Formula, System, Theory, Remark, E_a from the adsorbed reactant [eV]
the reaction Ru(cyclo[C(CH(CH2)(CH3))CHCHC(CH3)CHCH])(chd)* → Ru(chd)* + cyclo[C(CH(CH2)(CH3))CHCHC(CH3)CHCH]* on Ru(10-15), "chd: 1,3-cyclohexadiene", RPBE//rev-vdW-DF2, "the barrier may be too low, as DFT didn't follow the whole path", 0.09